DFT results

| formula | system | theory | remark | E_onset (O K-edge, σ = 0.25 Mb) [eV] | E_centroid (O K-edge XAS, 528–548 eV) [eV] | O K-edge XANES peak energy (peak 1 of 2) [eV] | O K-edge XAS peak position (peak 2 of 2) [eV] |
|---|---|---|---|---|---|---|---|
| amorphous form of InGaZnO4 | O atom (of a hydroxyl; neighbours Ga at 1.98 Å (which has 5 O), In at 2.21 Å (5 O), In at 2.54 Å (6 O); H at 0.975 Å; 0.98 Å from the defect) at interstitial H (charge +1; as a hydroxyl; nearest metals Ga at 2.5 Å, In at 2.7 Å, In at 2.8 Å, Ga at 3.1 Å and In at 3.1 Å), spectrum broadened by 1 eV, photon energies calibrated using the experimental ZnO peak | r2SCAN with half a core hole | such values missed their lab check; a learned potential made the glass | 534.10 | 539.66 | 538.3 | 543.3 |